Calculated properties

Within PET-OMat-S (machine-learned potential), YbGa in Pm-3m, no. 221 (remark: without LO-TO splitting) is found to have a highest-frequency Γ mode without LO–TO splitting of 130 cm⁻¹.

Within GGA-PBEsol, CaYSe2F in P4/nmm (remark: without LO-TO splitting) is found to have a highest-frequency Γ mode without LO–TO splitting of 304 cm⁻¹.

Ti3Ir2NiGa3 in P-62m, no. 189 was studied in GGA-PBEsol (remark: without LO-TO splitting), where its highest-frequency Γ mode without LO–TO splitting equals 315 cm⁻¹.

Within MACE-MPA-0+D3(BJ) (machine-learned potential), Ca2SCl2 in R-3m, no. 166 (remark: without LO-TO splitting) is found to have a highest-frequency Γ mode without LO–TO splitting of 298 cm⁻¹.

Within GGA-PBEsol, Hf3NbAl2 in P-3m1 (remark: without LO-TO splitting) is found to have a highest-frequency Γ mode without LO–TO splitting of 315 cm⁻¹.

Within SevenNet-0 (machine-learned potential), V6Fe7 in R-3m, no. 166 (remark: without LO-TO splitting) is found to have a highest-frequency Γ mode without LO–TO splitting of 342 cm⁻¹.

Within PET-OMat-S (machine-learned potential), Sn3GeSi2 in Cm (remark: without LO-TO splitting) is found to have a highest-frequency Γ mode without LO–TO splitting of 357 cm⁻¹.

Within MACE-MPA-0 (machine-learned potential), Ti3Pt3Ge2Si in Imm2, no. 44 (remark: without LO-TO splitting) is found to have a highest-frequency Γ mode without LO–TO splitting of 319 cm⁻¹.

Mg4Pd5Cu in P4/mmm was studied in GGA-PBEsol (remark: without LO-TO splitting), where its highest-frequency Γ mode without LO–TO splitting equals 323 cm⁻¹.

HfTaSi in I4/mmm was studied in GGA-PBEsol (remark: without LO-TO splitting), where its highest-frequency Γ mode without LO–TO splitting equals 364 cm⁻¹.

Within MACE-MPA-0+D3(BJ) (machine-learned potential), GaAlSe3 in C2/m (remark: without LO-TO splitting) is found to have a highest-frequency Γ mode without LO–TO splitting of 348 cm⁻¹.

Within PET-OMat-S (machine-learned potential), RhPd4 in R-3m, no. 166 (remark: without LO-TO splitting) is found to have a highest-frequency Γ mode without LO–TO splitting of 212 cm⁻¹.